RuAu3Al4 in P4/mmm was studied in DFT-r2SCAN, where its density of states N(E) averaged over approximately E_F ± 0.2 eV equals 0.385 states/eV per atom.

TiCr2NbO8 in C222 (at 6 GPa) was studied in DFT-r2SCAN, where its length of lattice vector a equals 5.349 Å, its unit cell dimension b equals 9.331 Å, its lattice constant c equals 5.341 Å, its ρ_calc equals 4.644 g/cm³, its average nearest-neighbor distance equals 1.912 Å and its shortest bond length from O to its first coordination sphere equals 1.885 Å.

Cs2AlGaC4O12 in P-1 (-1% uniaxial strain along [100]) was studied in DFT-r2SCAN, where its median photon energy of the optical transitions equals 13.19 eV, its strain energy per atom equals 0.625 meV per atom and its tension-positive uniaxial stress equals -1.301 GPa.

NbV3 in P4/nmm (on the lattice of HfV3) was studied in HISS+SOC (remark: doubtful: it relaxed to a cell whose proportions differ from the given one's by over 8%), where its calculated band gap E_g equals 0.00 eV.

AgCu₂PSe₄ in P-42m was studied in TASK, where its harmonic mean of the directional hole effective masses equals 0.840 m₀.

Within DFT-PBEsol, Ni₂In₃ in P-3m1 is found to have a density of states N(E) averaged over approximately E_F ± 0.2 eV of 0.327 states/eV per atom.

MoNiAg₂Al₆ in Amm2 (pressurized to 6 GPa) was studied in HISS, where its V/N equals 14.3 Å3/atom.

Mg₂MnN₃ in P-1 was studied in BEEF-vdW (remark: doubtful: it includes the strain energy of another functional's geometry), where its formation energy from the elements equals -0.49 eV per atom.

Within DFT (LDA), CdCu₄In in F-43m is found to have a density of states N(E) averaged over approximately E_F ± 0.2 eV of 0.399 states/eV per atom.

Within MACE-MPA-0 (machine-learned potential), Zr₃Pt₄Sb₂As₂ in I-42m is found to have a formation energy from the elements of -0.77 eV per atom.

Within AM05, Ag₃HfF₇ in Cm is found to have a calculated minimum direct energy gap of 1.587 eV.

InGa₄AlN₆ in P3 (-1% axial strain in the [0001] direction) was studied in DFT-PBEsol, where its photon energy at which the absorption coefficient reaches 10 μm⁻¹ equals 3.426 eV, its 589 nm reflectivity equals 21.18 %, its 589 nm refractive index equals 2.665, its absorption index k at 589 nm equals 0.303, its 193 nm refractive index equals 2.610 and its absorption index k at 193 nm equals 1.422.